Calculated properties

According to r²SCAN, ZnGa2AlGeN5 [P1] has a mass per unit volume of 5.57 g/cm³, an energy relative to competing phases of 35 meV atom⁻¹ and an E_coh of 4.54 eV/atom.
At the r²SCAN level, Hf3W2NiCu3 [I4mm] shows a mass per unit volume of 13.71 g/cm³, an energy relative to competing phases of 67 meV atom⁻¹, an E_coh of 5.91 eV/atom and an electronic density of states at the Fermi level N(E_F) of 0.42 per eV per atom.
At the r²SCAN level, Ni2IrPt [R-3m] shows a mass per unit volume of 16.07 g/cm³, an energy relative to competing phases of 77 meV atom⁻¹, an E_coh of 5.53 eV/atom and an electronic density of states at the Fermi level N(E_F) of 0.90 per eV per atom.
According to r2SCAN+U+rVV10, PbBiMn2AlO8 [C2/m] has a mass per unit volume of 6.98 g/cm³ and an energy relative to competing phases of 42 meV atom⁻¹.
At the r²SCAN level, Mn2Co2GeSi [P4mm] shows a mass per unit volume of 6.88 g/cm³, an energy relative to competing phases of 96 meV atom⁻¹, an E_coh of 4.36 eV/atom and an electronic density of states at the Fermi level N(E_F) of 0.35 per eV per atom.
According to GGA-PBEsol, PdGaSn [F-43m] has a mass per unit volume of 8.30 g/cm³, an energy relative to competing phases of 39 meV atom⁻¹ and an electronic density of states at the Fermi level N(E_F) of 0.35 per eV per atom.
At the r2SCAN+U level, monoclinic V2O3 shows a mass per unit volume of 4.91 g/cm³ and an energy relative to competing phases of -47 meV atom⁻¹. Experiment gives V2O3 (corundum, R-3c) a density of 4.87 g/cm³ (given as specific gravity).
At the r²SCAN level, ZnS [Pa-3] shows a mass per unit volume of 4.46 g/cm³, an energy relative to competing phases of 151 meV atom⁻¹ and an E_coh of 3.04 eV/atom. In experiments on ZnS (phase not stated), the density is 4.079 g/cm³ (300 K) and the cohesive energy is 143.4 kcal/mol.
At the r2SCAN+rVV10 level, RbNaLi6Si8O20 [C2/m] shows a mass per unit volume of 2.57 g/cm³, an energy relative to competing phases of 26 meV atom⁻¹ and an E_coh of 5.80 eV/atom.
According to r2SCAN+rVV10, Ge15P8Te4 [Pm-3n] has a mass per unit volume of 5.55 g/cm³, an energy relative to competing phases of 35 meV atom⁻¹ and an E_coh of 3.68 eV/atom.
At the r²SCAN level, GaAlSi2C2N2 [Pm] shows a mass per unit volume of 4.03 g/cm³, an energy relative to competing phases of 119 meV atom⁻¹ and an E_coh of 5.73 eV/atom.
According to optB86b-vdW, tetragonal PbO has a mass per unit volume of 9.11 g/cm³ and an energy relative to competing phases of -191 meV atom⁻¹. In experiments on it, the density is 9.3 g/cm³ (litharge (tetragonal)).